Calculated properties

Formula & Space group & Method & Remark & E_form [eV per atom] \\
\hline
ordered Cd0.25Mg0.75O & P3m1 & DFT-PBE & - & -2.18 \\
PbRuO3 & Pm-3m & DFT-PBE & doubtful: it includes the strain energy of another functional's geometry & -0.88 \\